Computed values

At the r²SCAN and HSE06 level, YCrS3 (space group Pnma) shows an electronic permittivity of 8.48, an ionic permittivity of 8.98, a refractive index of 2.91, a birefringence of 0.123, a reflectance below the gap of 0.239 and an electronic polarisability of 16.2 Å³ per formula unit.